Within DFT (r2SCAN), an O atom (bonded to 1 In and 2 Ga; 2.13 Å from the defect) at an O vacancy (charge +2; the missing O was bonded to 3 In and 1 Ga; nearest metals In at 2.2 Å, Ga at 2.2 Å, In at 2.4 Å, In at 2.9 Å and Zn at 3.5 Å) in InGaZnO₄ with an amorphous structure (remark: not checked against measurements; a learned potential made the glass; without the cell's charged background, about 0.2 eV higher per unit of positive charge; with the core hole its sign may differ) is found to have a ΔEB(O 1s, initial state) with respect to the pristine-film O average of -0.07 eV and an initial-state chemical shift of the O 1s XPS binding energy from the same atom's defect-free value of 0.17 eV.